tetragonal Ag2ZnGeTe4 (I-4, No. 82), under +3.6% shear between [100] and [001]; PBE0; theoretical band gap: 1.41 eV
tetragonal MnZnSi (manganese zinc silicide) (P4/nmm, No. 129); r2SCAN meta-GGA (remark: not the ground state); energy of formation: -0.11 eV/atom
NaCuS (P4/nmm); PET-OMAD-S (machine-learned potential); shear modulus (Hill average): 27.23 GPa; Young's modulus (Hill average): 69.10 GPa; elastic constant C11: 102.6 GPa; elastic constant C12: 20.31 GPa; elastic constant C13: 32.00 GPa; elastic constant C33: 75.53 GPa
monoclinic ZrS3 (zirconium trisulfide) (P2_1/m, No. 11), uniaxial strain ε = -3% along [010]; PET-OMat-S+D3(BJ) (machine-learned potential); volume: 19.8 Å³/atom
monoclinic Fe5Ga intermetallic (C2/m, No. 12), uniaxial strain ε = +1.6% along [010]; HSE06 hybrid DFT; density of states within about 0.2 eV of the Fermi level: 0.364 states/eV per atom; spin polarisation near the Fermi level: -38.75 %; largest spin moment on one atom: 3.074 μB; energy relative to the unstrained cell: 2.342 meV/atom; uniaxial stress, positive in tension: 3.562 GPa
HfAgZn2 (F-43m); optB86b-vdW; theoretical band gap: 0.00 eV
rhombohedral ZnInAsTe (R3m, No. 160), same cell size and shape as ZnInAsSe; HSE06 hybrid DFT; theoretical band gap: 1.35 eV
monoclinic Lu5ScBi3Te3 (lutetium scandium bismuth telluride) (Cm, No. 8); GGA-PBEsol; volume: 27.3 Å³/atom
Ca2AgPt3 (R-3m); PET-OMat-S (machine-learned potential); elastic constant C44: 34.43 GPa; Poisson's ratio (Hill average): 0.319; longitudinal speed of sound in a polycrystal: 3.912 km/s; transverse speed of sound in a polycrystal: 2.017 km/s; elastic Debye temperature: 248.8 K
rhombohedral Sr2NiCu intermetallic (R3m, No. 160), same cell size and shape as Sr2AuCu; HSE06 hybrid DFT; theoretical band gap: 0.00 eV
ScPdSi (P-62m); r2SCAN meta-GGA; phonon-limited resistivity at 300 K: 36.3 μΩ cm
rhombohedral HfTaC2 (hafnium tantalum carbide) (R-3m, No. 166); r2SCAN+SOC; volume: 11.7 Å³/atom